Crystal  System  Functional  Remark  Net Rh growth per cycle (100 °C) [atoms/nm²]  Net Rh growth per cycle (200 °C) [atoms/nm²]  Net Rh growth per cycle (300 °C) [atoms/nm²]  Net Rh growth per cycle (400 °C) [atoms/nm²]
thermal ALD of Rh on Rh(111) from Rh(EtCp)(cod), then HCHO  doses: 10 Pa for 2 s then 100 Pa for 10 s, with 5 s purges, cod: 1,5-cyclooctadiene  a mean-field microkinetic model on r2SCAN+rVV10//rev-vdW-DF2 (worse than guessing on published processes)  this model missed its lab check; the model has no sink for the precursor's carbon, so any that stays limits growth; the slab's lower magnetic state isn't used; no growth of Rh, with solid C favoured; that may be false, as this functional puts deposition too far uphill  0.00  0.00  0.00  0.00